First-principles data

Ru(PhEt)(chd) adsorbed on Ru(10-15) precovered with 5.9 O per nm², 1.69 nm² cell, PhEt: ethylbenzene, chd: 1,3-cyclohexadiene by rev-vdW-DF2 (remark: this method missed its lab check on clean surfaces; a bond is so stretched that an adsorbate may be little more than its pieces; the layer rearranges into a higher form than its reference, and a lower one may exist; the search may have missed a lower arrangement of the layer) -> adsorption energy (negative if bound) -3.28 eV
SiMe3(NHSiMe3) adsorbed on Si(100)-(2×1), with one F on each dimer atom, coverage 0.85 per nm², intact by r2SCAN+rVV10 (remark: not checked against measurements) -> adsorption energy (negative if bound) -0.48 eV
MoH2Cp2 adsorbed on Mo(321) precovered with 6.6 CO per nm², 1.67 nm² cell by RPBE//rev-vdW-DF2 (remark: the same calculation in rev-vdW-DF2 missed its lab check on clean surfaces; an adsorbate's ring lies on the surface, and has nearly left its metal) -> adsorption energy (negative if bound) -1.03 eV
Ru(EtCp)2 adsorbed on fluorinated monoclinic HfO2(001), with 7.6 bridging F per nm², coverage 0.95 per nm², intact by ωB97M-V//r2SCAN+rVV10 (remark: not checked against measurements; one of several forms of this termination; the surface is metastable, as it has a lower form) -> adsorption energy (negative if bound) -1.10 eV
Rh(Me-amd)(CO)2 adsorbed on Rh(111) precovered with 10.2 O per nm², 1.57 nm² cell, Me-amd: N,N'-dimethylacetamidinate by optB88-vdW//rev-vdW-DF2 (remark: the same calculation in rev-vdW-DF2 missed its lab check on clean surfaces) -> adsorption energy (negative if bound) -1.95 eV
CH₃OH on Cp-precovered Ir(211) (1.6 Cp/nm²), 1.82 nm² cell by r2SCAN+rVV10//rev-vdW-DF2 (remark: the same calculation in rev-vdW-DF2 missed its lab check on clean surfaces) -> adsorption energy (negative if bound) -0.98 eV